Calculated properties

When W2Mo2SeTe7 (P3m1) (-1% uniaxial strain along [1-100]) is calculated with r²SCAN+rVV10, the mean transverse strain is 0.212 %. When In2Al5As4Sb3 (R3m, No. 160) (+0.75% uniaxial strain along [0001]) is calculated with r²SCAN, the mean transverse strain is -0.157 %.